When CsCl-type NdHg(100)/cubic ZnGa2O4(100) is calculated with r2SCAN+rVV10, the shortest film–substrate distance is 2.21 Å.

We ran r2SCAN+rVV10 on tetragonal Nb4O5(201)/cubic Si(111) and found that its shortest film–substrate distance is 1.72 Å.

When orthorhombic TaNi3(010)/zircon-type NbBO4(110) is calculated with r2SCAN+rVV10, the shortest film–substrate distance is 1.88 Å.

We ran r2SCAN+rVV10 on Pca21 ZrO2(100) on I-42d SiO2(110) and found that its shortest film–substrate distance is 1.63 Å and its interface dipole Δ is -1.11 eV.

We ran r2SCAN+rVV10 on tetragonal Zr5Te4(110)/α-Mg3Sb2(0001) and found that its shortest film–substrate distance is 2.85 Å and its interface dipole Δ is 0.28 eV.

When cubic HfN(100)/tetragonal PdSe(001) is calculated with r2SCAN+rVV10, the shortest film–substrate distance is 2.06 Å and the interface dipole Δ is -2.91 eV.

When hexagonal WC(10-11)/tetragonal MgSiAs2(110) is calculated with r2SCAN+rVV10, the shortest film–substrate distance is 2.01 Å and the interface dipole Δ is -0.47 eV.

We ran r2SCAN+rVV10 on orthorhombic Cu3Sn(100)/wurtzite-derived Zn2PN3(100) and found that its shortest film–substrate distance is 2.04 Å and its interface dipole Δ is 0.72 eV.

We ran r2SCAN+rVV10 on P-3m1 ZrTe2(0001) on Pnma YAlO3(110) and found that its shortest film–substrate distance is 3.19 Å and its interface dipole Δ is -0.06 eV.

We ran r2SCAN+rVV10 on fcc Cu(111)/tetragonal CdAs2(100) and found that its shortest film–substrate distance is 2.28 Å and its interface dipole Δ is 1.05 eV.

When cubic MgAu(110)/rhombohedral AlF3(01-12) is calculated with r2SCAN+rVV10, the shortest film–substrate distance is 1.92 Å and the interface dipole Δ is -1.72 eV.

When tetragonal TiSb2(101)/trigonal Ag2BaS2(10-11) is calculated with r2SCAN+rVV10, the shortest film–substrate distance is 2.39 Å and the interface dipole Δ is 1.21 eV.

We ran r2SCAN+rVV10 on fcc Co(111)/antifluorite K2S(111) and found that its shortest film–substrate distance is 3.20 Å and its interface dipole Δ is 2.00 eV.

When tetragonal Fe2B(001)/rhombohedral CdCN2(01-12) is calculated with r2SCAN+rVV10, the shortest film–substrate distance is 1.49 Å and the interface dipole Δ is 2.24 eV.

We ran r2SCAN+rVV10 on cubic ZrRh3(100)/γ-Bi2MoO6(110) and found that its shortest film–substrate distance is 2.06 Å and its interface dipole Δ is 0.34 eV.

We ran r2SCAN+rVV10 on hexagonal TaB2(10-11)/orthorhombic Ba5Sb4(201) and found that its shortest film–substrate distance is 2.22 Å and its interface dipole Δ is 1.73 eV.

When tetragonal NbP(101)/hexagonal Sc2O2S(0001) is calculated with r2SCAN+rVV10, the shortest film–substrate distance is 2.04 Å and the interface dipole Δ is 0.39 eV.

When α-Ta(110)/α-Zn2SiO4(21-31) is calculated with r2SCAN+rVV10, the shortest film–substrate distance is 1.98 Å and the interface dipole Δ is 1.01 eV.

We ran r2SCAN+rVV10 on tetragonal WB(001)/trigonal CaMg2As2(0001) and found that its shortest film–substrate distance is 2.20 Å and its interface dipole Δ is 2.03 eV.

When bcc Cr(110)/orthorhombic MgB7(010) is calculated with r2SCAN+rVV10, the shortest film–substrate distance is 2.42 Å and the interface dipole Δ is 1.36 eV.

We ran r2SCAN+rVV10 on hexagonal V2AlC(0001)/monoclinic As2Se3(010) and found that its shortest film–substrate distance is 2.33 Å and its interface dipole Δ is -0.24 eV.

When Pm-3m TaIr3(111) on Ibam SiS2(100) is calculated with r2SCAN+rVV10, the shortest film–substrate distance is 2.28 Å and the interface dipole Δ is 0.38 eV.

We ran r2SCAN+rVV10 on orthorhombic Y3Ge5(001)/cubic BaZrO3(100) and found that its shortest film–substrate distance is 2.02 Å and its interface dipole Δ is 1.42 eV.

We ran r2SCAN+rVV10 on Pm-3m ScAl3(111) on Fd-3m MgRh2O4(111) and found that its shortest film–substrate distance is 1.84 Å and its interface dipole Δ is 2.27 eV.

When Td-WTe2(001)/orthorhombic BaTiO3(010) is calculated with r2SCAN+rVV10, the shortest film–substrate distance is 2.92 Å and the interface dipole Δ is 0.02 eV.

We ran r2SCAN+rVV10 on hexagonal WC(10-10)/CsCl-type TlCl(110) and found that its shortest film–substrate distance is 2.94 Å and its interface dipole Δ is 0.17 eV.

We ran r2SCAN+rVV10 on hexagonal Sr(0001)/orthorhombic GeSe(001) and found that its shortest film–substrate distance is 2.96 Å and its interface dipole Δ is -1.55 eV.

When hexagonal Zr(10-10)/trigonal Li2ZrF6(10-11) is calculated with r2SCAN+rVV10, the shortest film–substrate distance is 2.19 Å and the interface dipole Δ is 0.01 eV.

When cubic Ti2C(110)/rhombohedral RbLuSe2(10-14) is calculated with r2SCAN+rVV10, the shortest film–substrate distance is 2.35 Å and the interface dipole Δ is 0.95 eV.

We ran r2SCAN+rVV10 on I4/mcm Fe2B(101) on R3m KNO3(11-20) and found that its shortest film–substrate distance is 1.39 Å and its interface dipole Δ is 0.82 eV.

When L21 Co2FeSi(110)/orthorhombic Sc2Se3(001) is calculated with r2SCAN+rVV10, the shortest film–substrate distance is 2.50 Å and the interface dipole Δ is 0.64 eV.

We ran r2SCAN+rVV10 on cubic PtAl(100)/orthorhombic Mg2SiO4(010) and found that its shortest film–substrate distance is 1.78 Å and its interface dipole Δ is 1.00 eV.